Calculated properties

With r2SCAN, we obtain for a Zn atom (bonded to 4 O; 3.39 Å from the defect) at an O vacancy (charge 0; the missing O was bonded to 2 Ga and 1 Zn; nearest metals Ga at 1.5 Å, Ga at 1.5 Å, Zn at 2.1 Å, Zn at 3.0 Å and Zn at 3.4 Å) in amorphous oxide of Ga and Zn in the atomic ratio 1:5 (remark: not checked against measurements; a learned potential made the glass; with the core hole its sign may differ) a Zn 1s BE shift (initial state only) vs. mean Zn BE of the defect-free film of 0.07 eV and a ΔEB(Zn 1s, initial state) with respect to the same site in the defect-free cell of -0.06 eV.